YbAg3P2S8 in C2/c by DFT-r2SCAN => average partial charge on silver by Bader partitioning 0.48 e, average partial charge on ytterbium by Bader partitioning 1.83 e, average partial charge on phosphorus by Bader partitioning 1.56 e, average partial charge on sulfur by Bader partitioning -0.80 e
Cs2TiF5 in Pmmm by r²SCAN+U => average partial charge on cesium by Bader partitioning 0.93 e, average partial charge on titanium by Bader partitioning 2.19 e, average partial charge on fluorine by Bader partitioning -0.81 e
BiMoO4F in C2/m by DFT-r2SCAN => average partial charge on bismuth by Bader partitioning 2.21 e, average partial charge on molybdenum by Bader partitioning 2.75 e, average partial charge on oxygen by Bader partitioning -1.05 e, average partial charge on fluorine by Bader partitioning -0.75 e
Sr2Ir3AgGa4 in P-4m2 by DFT-r2SCAN => average partial charge on strontium by Bader partitioning 1.42 e, average partial charge on iridium by Bader partitioning -1.34 e, average partial charge on silver by Bader partitioning -0.32 e, average partial charge on gallium by Bader partitioning 0.38 e
Ba3CuAg in C2/m by r²SCAN+rVV10 => average partial charge on barium by Bader partitioning 0.78 e, average partial charge on copper by Bader partitioning -0.98 e, average partial charge on silver by Bader partitioning -1.33 e
La10Sn3Bi3 in P-62m by DFT-r2SCAN => average partial charge on lanthanum by Bader partitioning 1.10 e, average partial charge on tin by Bader partitioning -1.96 e, average partial charge on bismuth by Bader partitioning -1.73 e
CdCm6Si2S14 in P3 by DFT-r2SCAN => average partial charge on cadmium by Bader partitioning 0.92 e, mean net Bader charge per curium atom 1.90 e, average partial charge on silicon by Bader partitioning 2.71 e, average partial charge on sulfur by Bader partitioning -1.27 e
Hf2TiS4 in C2/m by DFT-r2SCAN => average partial charge on hafnium by Bader partitioning 1.92 e, average partial charge on titanium by Bader partitioning 1.49 e, average partial charge on sulfur by Bader partitioning -1.33 e